STF-framework SiO$_2$ at a temperature of 325 K and a pressure of 8 bar by PBE-D3(BJ) → energy relative to quartz 10.8 kJ/mol per T
ATS-type GeO$_2$ molecular sieve at 6 bar and 325 K by PBE-D3(BJ) → energy relative to quartz 13.8 kJ/mol per T
cancrinite-type AlPO$_4$ at 1.7 bar and 330 K by PBE-D3(BJ) → energy relative to quartz 10.4 kJ/mol per T